compound; symmetry; theory; Q_LSP (−ε′/ε″) at 633 nm; solar absorptance of an opaque sample [%]; daylight transmission at 10 nm thickness [%]; hyperbolic window width [eV]; average imaginary part of the interband relative permittivity (800–2500 nm)
HoAsS; Pnma; r²SCAN; 0.10; 53; 42; 0.00; 26